Computed values

1. (11-20) caesium hexafluoroantimonate surface (R-3, No. 148), 4.1 Å film: HSE06@PBE ionization potential 11.16 eV
2. (100) carborundum surface (Ama2, No. 40), 7.2 Å film: AM05 density of states within about 0.2 eV of the Fermi level 0.196 states/eV per atom
3. CuSe2 (Pnnm), neutral Se interstitial, 24-atom cell, Se-rich: PET-MAD-S 1.6 (machine-learned potential) defect formation energy 2.38 eV
4. Pb3SSe2 (Immm), (001) surface, 19.2 Å film: GGA-PBEsol ionization potential 4.47 eV
5. Al$_{2}$SbAs (P-4m2, No. 115), Te$_\text{As}$, 1 in 8: HSE (remark: doubtful) net spin moment of the cell 0.000 μB, largest spin moment on one atom 0.000 μB
6. ScGaAl$_{2}$P$_{4}$ (P4/mmm, No. 123), neutral Vac$_\text{Ga}$, under +3% of biaxial strain in the (001) plane, 32-atom cell: vdW-DF-cx density of states within about 0.4 eV of the Fermi level 0.379 states/eV per atom
7. (110) YInN$_{2}$ surface (P4/mmm, No. 123), 4.8 Å film: GGA-PBE (remark: doubtful: it includes the strain energy of another functional's geometry) surface energy 0.72 J/m²
8. Au3KRb2Sb2 (R-3m, no. 166): GGA-PBEsol transverse speed of sound in a polycrystal 1.033 km/s, elastic Debye temperature 109.2 K
9. (0001) diiron trioxide surface (R-3c, No. 167), 8.8 Å film: GGA-PBE net moment 0.80 μB per atom
10. W$_{2}$GeSi$_{3}$, (010) slab, about 12 Å thick ({110} on the underlying tetragonal axes), with Pt for the outermost Ge: GGA-PBE mean distance to the nearest neighbour 2.574 Å, height between the outermost atoms 9.884 Å, distance from a replaced site to the nearest atom of the rest of the film 2.606 Å
11. MgCdZn$_{2}$S$_{4}$ (P3m1, No. 156): GGA-PBEsol lowest optical phonon at the zone centre (negative if imaginary) 37.95 cm⁻¹
12. LiPdGa$_{2}$ (Fm-3m, No. 225), Cu$_\text{Pd}$, 1 in 8: GGA-PBE (remark: doubtful: it includes the strain energy of another functional's geometry) substitution energy 1.21 eV
13. MgZnSe2 (R3m): MACE-MPA-0+D3(BJ) (machine-learned potential) bulk modulus 56 GPa
14. Al$_{2}$InGaTeSe$_{3}$ (Cm, No. 8), 2D form, 4 layers: r²SCAN+D3(BJ)-ATM calculated smallest direct gap 1.295 eV
15. Ge2PBr, I substituting for Br in a sheet, 1 in 8: GGA-PBEsol lattice constant a 3.735 Å, lattice constant b 4.428 Å, height between the outermost atoms 8.683 Å, mean distance from the doped site to its 2 nearest neighbours 2.858 Å, change in area per atom 0.257 %
16. YSi$_{2}$TaO$_{8}$ (I-4m2, No. 119), neutral Vac$_\text{Si}$ (site 1 of 2), 36-atom cell, from the pure elements: RPBE (remark: doubtful: it includes the strain energy of another functional's geometry) defect formation energy 10.37 eV